Computed values

HSE06 predicts that an oxygen-site vacancy next to a zirconium substitutional on yttrium (V_O–Zr_Y) in bixbyite yttrium sesquioxide (charge 0, spin 1/2, on the Y site with 6 O at a mean 2.28 Å, about C1 symmetry, nucleus: Zr with 5 O at 2.08 to 2.32 Å, part of the defect and with the most spin) has a quadrupole interaction constant eQV_zz/h for zirconium-91 of -60.2 MHz, a nuclear quadrupole coupling asymmetry η of 0.04, a local spin population from Voronoi analysis of 0.187 electrons, a net s-electron spin within the atom's projector augmented-wave sphere of 0.018 electrons, a p-projected spin magnetization within the atom's PAW sphere of -0.001 electrons and a d-orbital spin population in the atom's PAW sphere of 0.119 electrons. LAK on r²SCAN geometries predicts that a Ga atom (bonded to 4 O; 2.37 Å from the defect) at an O vacancy holding two H (charge +2; as one H on metal and a hydroxyl; the missing O was bonded to 2 In and 1 Ga; nearest metals In at 2.0 Å, In at 2.1 Å, Ga at 2.8 Å, Ga at 3.0 Å and Ga at 3.4 Å) in amorphous In-Ga-Zn-O (In:Ga:Zn = 3:2:1) (remark: such values missed their lab check; a learned potential made the glass) has a nuclear quadrupole coupling constant C_Q of ⁷¹Ga of -22.3 MHz. ωB97M-V/SMD//B3LYP-D4 gives OH⁻-induced rupture of the Ge–Ge bond in the model germanium cluster GeH(GeH3)2-GeH3 in water with N(CH3)4⁺ present (3 extra explicit H2O, [preassociated etchant] = 1 M, direct route, no adduct) (remark: this method missed its lab check; no saddle was found, so a constrained structure stands in for it) an electronic energy of the first transition state relative to the separated reactants (Ge-O forms and Ge-Ge breaks) of 23.2 kJ/mol. r2SCAN predicts that rhenium diffusion by exchange with a vacancy in hexagonal TaB2 (tantalum diboride) (P6/mmm, #191) (Ta-site substitutional–vacancy pair, vacancy also on the Ta site) (remark: not checked against measurements; the ideal crystal is unstable in this method) has a solute–vacancy binding energy (positive = attractive) of 0.03 eV.